DFT results

crystal; space group; system; functional; remark; result
gas-phase oxidative addition MoCp2 + NH3 → MoH(NH2)Cp2; -; -; transition-state theory with Eckart tunneling on r2SCAN-D4//ωB97X-D3(BJ); "the same calculation in ωB97M-V missed its lab check on rates; needs a change of spin, so may be far slower; may be far slower at low pressure"; "singlet-channel log₁₀[k_∞(100 °C)/(cm³ molecule⁻¹ s⁻¹)] -21.5; singlet-channel log₁₀[k_∞(200 °C)/(cm³ molecule⁻¹ s⁻¹)] -20.0; singlet-channel log₁₀[k_∞(300 °C)/(cm³ molecule⁻¹ s⁻¹)] -19.0; singlet-channel log₁₀[k_∞(400 °C)/(cm³ molecule⁻¹ s⁻¹)] -18.2"
Zn4SeS3; P-43m; As on Se's site, an ordered alloy; r2SCAN; -; Bader charge on As for defect charge state q = -1 -0.85 e
isolated neutral Mn–As diatomic system; -; lowest unrestricted SCF solution located; scalar-relativistic r2SCAN; -; "S² expectation value at an internuclear distance of 2 Å 6.71; S² expectation value at an internuclear distance of 2.2 Å 6.95"
amorphous HfO2 with 6.7 OH per 100 Å² of surface; -; "reaction O-H* + MoCl5 → O-MoCl4* + HCl at a full inhibitor layer of 3-hexyne (bound by hexyne + H* → C6H11*; 2.5 per nm²), less one molecule per cell,, surface cell area 1.19 nm²"; optB88-vdW//r2SCAN+rVV10; "not checked against measurements; from a constrained structure, not a true saddle; one patch of a glass that a learned potential made; the true top may be higher"; "transition-state level, with the zero of energy at the separated reactants -1.50 eV; reaction barrier from the adsorbed state 0.00 eV; increase in TS energy caused by the inhibitor, relative to the uninhibited surface, each at its best site 0.39 eV"
the gas-phase dissociation TaF5(PMe3) → TaF5 + PMe3; -; -; r2SCAN-D4//ωB97X-D3(BJ); not checked against measurements; BDE(0 K) 1.26 eV
tetragonal P42/nmc Hf0.25Zr0.75O2 with Y substituting 12.5% of the cation sites and charge-compensating vacancies on 3.12% of the O sites; -; fully relaxed Zr21Hf7Y4O62 supercell, one special quasi-random structure; r2SCAN+rVV10; the tetragonal cell is distorted, and is tetragonal only on average; "mean Z* of Y 3.97 e; mean Z* of Zr 5.36 e; mean Z* of Hf 5.26 e; mean Z* of O -2.67 e"
monoclinic Hf0.5Zr0.5O2, space group P21/c, doped with scandium (6.25% of cation sites) and containing 1.56% compensating oxygen vacancies; -; epitaxially strained to the (001) plane of the polar phase at 0% biaxial strain, in its own lowest-energy orientation, single Hf15Zr15Sc2O63 SQS; r2SCAN+rVV10; -; "density ρ 7.759 g/cm3; effective frequency of the polar lattice vibrations 350 cm^-1"
amorphous InGaZnO4 of low density (4.75 g/cm³); -; "O atom (bonded to 1 In and 3 Zn; 3.28 Å from the defect) at an O vacancy (charge 0; the missing O was bonded to 1 In, 1 Ga and 1 Zn; nearest metals In at 1.6 Å, Ga at 1.7 Å, Zn at 1.8 Å, In at 3.7 Å and Zn at 4.0 Å)"; LAK on r2SCAN geometries; "such values missed their lab check; a learned potential made the glass"; ¹⁷O quadrupolar coupling constant C_Q 1.60 MHz
surface reaction IrF2(ads) + H(ads) → IrF(ads) + HF(ads) on Si-terminated IrSi(011) (lattice parameters b < a < c); -; -; rev-vdW-DF2; an earlier saddle may be higher; "breaking Ir-F bond distance at the TS 3.18 Å; transition-state F–H distance for the bond being formed 1.14 Å; magnitude of the TS imaginary frequency with the slab atoms held fixed 664 cm^-1; net Bader charge of the adsorbate at the transition state -1.22 e; E_ZPE(TS) − E_ZPE(IS) -0.06 eV"
Rh (rhodium); -; Sc substitutional; PBEsol; this method missed its lab check; "Ω_rel 3.9 Å3; dE_f/dε for biaxial strain in the (111) plane, tension positive -105 meV/%; strain coefficient of the formation energy for uniaxial stress along [100], tension positive -28 meV/%"
NbN (niobium nitride); Fm-3m; under uniaxial tension along [100], all other stress components relaxed; r2SCAN; in r2SCAN the structure is unstable, or nearly so, even before it's strained; energy relative to the unstrained structure at 15% tensile strain 225.0 meV atom⁻¹
amorphous In-Ga-Zn-O (In:Ga:Zn = 1:1:4); -; "O atom (neighbours Ga at 1.84 Å (which has 4 O), Zn at 1.93 Å (4 O), In at 2.14 Å (5 O); H at 2.13 Å; 2.13 Å from the defect) at an O vacancy holding two H (charge +1; as two H on metals; the missing O was bonded to 2 In and 2 Zn; nearest metals Zn at 2.0 Å, In at 2.0 Å, Zn at 2.2 Å, In at 2.9 Å and Ga at 3.0 Å)"; HSE06 on r2SCAN geometries; "a learned potential made the glass; the structure isn't a minimum in HSE06; this form is never the stable one in HSE06"; "¹⁷O isotropic hyperfine coupling constant -39.3 MHz; smallest-magnitude principal value of the ¹⁷O hyperfine tensor -18.5 MHz; ¹⁷O HFC tensor principal value of intermediate magnitude -18.7 MHz; principal ¹⁷O hyperfine coupling constant of largest magnitude -80.6 MHz"